[DD-PBE0] one N atom replacing one O atom in amorphous In-Ga-Zn oxide (In:Ga:Zn atomic ratio 2:1:3), E_F = E_C, with ½N2 and ½O2 as reference states (remark: a learned potential made the glass; not checked against measurements, and a related check on crystals missed): site-to-site variation (standard deviation) of ΔH_f for the defect with charge +1 = 0.48 eV, site-to-site variation (standard deviation) of ΔH_f for the defect with charge -1 = 0.32 eV
[B2GP-PLYP-D3(BJ)//ωB97X-D3(BJ)] gas-phase ion-pair formation e⁻ + AlH(NEt2) → Al(NEt2)⁺ + H⁻ + e⁻ (remark: not checked against measurements): thermodynamic energy threshold E_thr at 0 K = 8.80 eV
[PBE0-D3(BJ) on r2SCAN+rVV10 geometries] amorphous SiO2, one H2 molecule, at one cell's bottleneck, in a ring of 7 Si and 7 O atoms, centred 2.05 Å from the nearest atom of the undisturbed glass, closest contact H to O 2.40 Å (remark: not checked against measurements; a learned potential made the glass): permeation barrier (highest point on the lowest-barrier path through the glass, relative to the free gas) = 0.26 eV, diffusion activation energy E_D (maximum along the most favourable pathway through the glass, measured from the most stable site) = 0.41 eV
[transition-state theory on HSE06-D3(BJ)//r2SCAN+rVV10] β-Si3N4(0001) with 6.0 Si-H and 6.0 NH per nm², reaction RuO4 → RuO4(H)* (in which the surface's Si-H bond parts, with what it took from the surface in brackets), 1.50 nm² cell, gas at 10 Pa (remark: r2SCAN+rVV10 missed its lab check on sticking probabilities; an electron probably moves on adsorption; the path was followed in a higher electronic state; with estimated vibrations): log10 of the rate constant from the adsorbed state in s⁻¹ at 250 °C = 9.6
[r²SCAN] MoP (molybdenum phosphide) (P-6m2), isolated 1.12 nm thick (10-10) slab, non-symmetric slab, 8 layers of atoms, phosphorus-terminated upper face decorated with ordered hydrogen adatoms at an areal density of 9.7 nm⁻² (remark: not checked against measurements): adsorption energy per H atom relative to ½ H2 (negative = bound, no ZPE) = -0.34 eV
[r²SCAN] TiN (titanium nitride) (Fm-3m), constant hydrostatic P = 4 GPa, tension ∥ [111], other σ_ij relaxed, σ and ε referenced to the state under P alone (remark: past the first instability in r2SCAN): dilatation at 32.5% applied strain in tension = 21.9 %, dilatation at 35% applied strain in tension = 24.0 %, dilatation at 37.5% applied strain in tension = 26.0 %, dilatation at 40% applied strain in tension = 28.0 %, dilatation at 42.5% applied strain in tension = 29.8 %, dilatation at 45% applied strain in tension = 31.5 %
[LAK on r2SCAN geometries] amorphous Ga-Zn oxide (Ga:Zn = 2:1), Ga atom (neighbours O at 1.84, 1.85, 1.85 and 1.90 Å; nearest metal Ga at 3.03 Å; 4.43 Å from the defect) at an O vacancy (charge +1; the missing O was bonded to 3 Ga; nearest metals Ga at 1.5 Å, Ga at 2.0 Å, Ga at 2.9 Å, Zn at 3.4 Å and Ga at 3.5 Å) (remark: not checked against measurements; a learned potential made the glass; the isotropic part lacks core polarization; this form is never the stable one in HSE06): Ga-69 isotropic HFCC = 44.8 MHz, principal value of A(⁶⁹Ga) with the smallest magnitude = 41.1 MHz, principal ⁶⁹Ga hyperfine coupling constant of intermediate magnitude = 41.6 MHz, gallium-69 principal hyperfine parameter A of largest magnitude = 51.6 MHz
[DD-PBE0 on HSE06 geometries] alpha-aluminum oxide (R-3c), Sb substituting for Al (Sb_Al), charge -1, spin 1/2, about C3 symmetry, nucleus: Al with 6 O at 1.90 to 1.94 Å, 3.13 Å from the atom with the most spin (remark: the isotropic part lacks core polarization): isotropic ²⁷Al HFCC = -4.64 MHz, ²⁷Al anisotropic hyperfine constant b (A∥ = a + 2b) = 0.52 MHz
[HSE06+D3(BJ)] S on O's site near the interface of amorphous Al2O3 on monolayer MoS2, d = 1.0 Å from interface 1 into a-Al2O3, local coordination 3 × Al (remark: one site in one model; includes a wider rearrangement of the stack; not converged with the cell's size; this method missed its lab check; includes rebonding): total mass-weighted displacement, +2/0 = 78.9 amu^½ Å
[optB88-vdW on rev-vdW-DF2 geometries] (110) face of bare molybdenum, ordered monolayer of the amine C10H6F17N (R-NH2 → RNH2*, R = 1H,1H,2H,2H-perfluorodecyl), 3.58 molecules per square nanometre, with 1 in the computational cell (remark: not checked against measurements): per-molecule reaction energy ΔE_r (from the uncoated surface and gaseous reactant, ΔE_r < 0 favorable) = -2.23 eV
[r²SCAN] o-phase Hf0.5Zr0.5O2 MIM stack (TiN(111) electrodes, O excess of 5.6 atoms nm⁻²), O atom (bonded to 2 Hf at 2.11 to 2.27 Å and 2 Zr at 2.19 to 2.23 Å; 2.6 Å from the defect's centre; 4.1 Å into the orthorhombic Hf0.5Zr0.5O2 from the electrode's outer plane that the polarization points away from) at interstitial H (2.2 Å into the orthorhombic Hf0.5Zr0.5O2 from the electrode's outer plane that the polarization points away from) in a stack (remark: one small model of the interface; the oxide has a head-to-head domain wall): net atomic charge of O from Bader analysis of the ground state = -1.37 e, number of screening electrons drawn onto the core-hole atom in states within roughly 1 eV of the Fermi energy = 0.00
[DFT-LDA] layered hexagonal AlN alloyed with Y (33.3% of the cation sublattice), flat layers imposed, zero external stress, random alloy modelled by one Al32Y16N48 SQS (remark: not checked against measurements): cell length a = 3.503 Å, lattice constant c = 4.475 Å